- MgZn2CdO4 [Pm]: SevenNet-l3i5+D3(BJ) (machine-learned potential) shear sound speed (polycrystalline) 2.466 km s⁻¹, θ$_{D}$ from elastic constants 351.2 K
- ordered Mg$_{0.5}$Zn$_{0.5}$Ge$_{2}$O$_{5}$ [Amm2]: DFT-r2SCAN shear sound speed (polycrystalline) 3.804 km s⁻¹, θ$_{D}$ from elastic constants 577.4 K
- Li$_{9}$PN$_{2}$ [R-3m]: DFT-PBEsol shear sound speed (polycrystalline) 4.217 km s⁻¹, θ$_{D}$ from elastic constants 587.5 K
- CdHg$_{4}$ZnSe$_{3}$Te$_{3}$ [Cm]: Stillinger-Weber (force field) shear sound speed (polycrystalline) 1.604 km s⁻¹, θ$_{D}$ from elastic constants 172.6 K
- HfTi2Nb2C2N3 [Imm2]: PET-OMat-S (machine-learned potential) shear sound speed (polycrystalline) 4.312 km s⁻¹, θ$_{D}$ from elastic constants 644.1 K
- K2Na2H4SeS3 [Cm]: PET-OMat-S+D3(BJ) (machine-learned potential) shear sound speed (polycrystalline) 1.671 km s⁻¹, θ$_{D}$ from elastic constants 206.1 K
- Cd$_{8}$ZnHg$_{3}$S$_{2}$Se$_{10}$ [P1]: Stillinger-Weber (force field) shear sound speed (polycrystalline) 2.165 km s⁻¹, θ$_{D}$ from elastic constants 239.7 K
- LaYTaNbO$_{8}$ [P2]: SevenNet-l3i5 (machine-learned potential) shear sound speed (polycrystalline) 2.954 km s⁻¹, θ$_{D}$ from elastic constants 414.3 K
- Ag5AuIn2 [C222]: PET-OMat-S (machine-learned potential) shear sound speed (polycrystalline) 1.182 km s⁻¹, θ$_{D}$ from elastic constants 149.5 K
- ordered CrMo$_{0.5}$W$_{0.5}$N$_{2}$ [Fmm2]: PET-OMat-S (machine-learned potential) shear sound speed (polycrystalline) 3.822 km s⁻¹, θ$_{D}$ from elastic constants 606.4 K
- Cd4TeSe3 [P-43m]: PET-MAD-S 1.6 (machine-learned potential) shear sound speed (polycrystalline) 1.605 km s⁻¹, θ$_{D}$ from elastic constants 172.2 K
- ordered ZnTe$_{0.5}$Se$_{0.5}$ [Pmc2$_{1}$]: DFT-PBEsol shear sound speed (polycrystalline) 2.133 km s⁻¹, θ$_{D}$ from elastic constants 242.5 K
- ordered YInGa$_{1.5}$Al$_{0.5}$N$_{4}$ [Pm]: PET-MAD-S 1.6+D3(BJ) (machine-learned potential) shear sound speed (polycrystalline) 3.107 km s⁻¹, θ$_{D}$ from elastic constants 432.9 K
- ordered AlAs$_{0.25}$P$_{0.75}$ [Pm-3m]: GFN1-xTB (tight binding) shear sound speed (polycrystalline) 3.504 km s⁻¹, θ$_{D}$ from elastic constants 453.6 K
- rubidium palladium platinum carbide Rb$_{4}$PdPtC$_{4}$ [C2/m]: DFT-PBEsol shear sound speed (polycrystalline) 1.914 km s⁻¹, θ$_{D}$ from elastic constants 215.8 K
- aluminum indium tungsten oxide Al$_{5}$InWO$_{12}$ [P1]: MACE-MPA-0 (machine-learned potential) shear sound speed (polycrystalline) 3.825 km s⁻¹, θ$_{D}$ from elastic constants 591.6 K
- ordered Sn$_{0.375}$Si$_{0.125}$Ge$_{0.5}$ [P-43m]: PET-OMat-S (machine-learned potential) shear sound speed (polycrystalline) 2.454 km s⁻¹, θ$_{D}$ from elastic constants 267.8 K
- Hg4S2TeSe [Pm]: Stillinger-Weber (force field) shear sound speed (polycrystalline) 1.542 km s⁻¹, θ$_{D}$ from elastic constants 170.4 K
- calcium magnesium titanium oxide CaMgTi$_{4}$O$_{8}$ [Amm2]: MACE-MPA-0 (machine-learned potential) shear sound speed (polycrystalline) 4.029 km s⁻¹, θ$_{D}$ from elastic constants 613.2 K
- Cd4HgTeSe4 [Cm]: PET-OMat-S+D3(BJ) (machine-learned potential) shear sound speed (polycrystalline) 1.472 km s⁻¹, θ$_{D}$ from elastic constants 159.1 K
- ordered Al$_{0.25}$Ga$_{0.75}$Sb [P-43m]: PET-OMAD-S (machine-learned potential) shear sound speed (polycrystalline) 2.271 km s⁻¹, θ$_{D}$ from elastic constants 245.7 K
- calcium magnesium tungsten oxide CaMg$_{5}$W$_{2}$O$_{12}$ [P-1]: MACE-MPA-0 (machine-learned potential) shear sound speed (polycrystalline) 3.595 km s⁻¹, θ$_{D}$ from elastic constants 529.8 K
- GaAlAsSb [P3m1]: DFT (LDA) shear sound speed (polycrystalline) 2.715 km s⁻¹, θ$_{D}$ from elastic constants 307.5 K
- ordered Cs$_{0.5}$K$_{1.5}$Ag$_{2}$TiTe$_{4}$ [Amm2]: PET-OMat-S+D3(BJ) (machine-learned potential) shear sound speed (polycrystalline) 1.362 km s⁻¹, θ$_{D}$ from elastic constants 143.0 K
- Al$_{6}$SbAs$_{4}$P [Cm]: DFT-r2SCAN shear sound speed (polycrystalline) 3.420 km s⁻¹, θ$_{D}$ from elastic constants 395.3 K
- GeSnSiN$_{4}$ [I2$_{1}$2$_{1}$2$_{1}$]: SevenNet-l3i5 (machine-learned potential) shear sound speed (polycrystalline) 3.804 km s⁻¹, θ$_{D}$ from elastic constants 550.1 K
- intermetallic La$_{7}$Sc [P-6m2]: DFT-PBEsol shear sound speed (polycrystalline) 1.555 km s⁻¹, θ$_{D}$ from elastic constants 160.9 K
- intermetallic IrPd$_{3}$ [Pm-3m]: MACE-MPA-0 (machine-learned potential) shear sound speed (polycrystalline) 2.353 km s⁻¹, θ$_{D}$ from elastic constants 318.8 K
- ordered GaSb$_{0.25}$P$_{0.75}$ [P-43m]: DFT-PBEsol shear sound speed (polycrystalline) 3.117 km s⁻¹, θ$_{D}$ from elastic constants 367.4 K
- Cd3Zn2Se4Te [Cm]: DFT-PBE shear sound speed (polycrystalline) 1.839 km s⁻¹, θ$_{D}$ from elastic constants 201.3 K
- Zr4NiPd3Sn4 [P-43m]: PET-OMat-S (machine-learned potential) shear sound speed (polycrystalline) 2.710 km s⁻¹, θ$_{D}$ from elastic constants 325.3 K
- InGa3S6 [R3]: PET-OMat-S (machine-learned potential) shear sound speed (polycrystalline) 2.243 km s⁻¹, θ$_{D}$ from elastic constants 278.3 K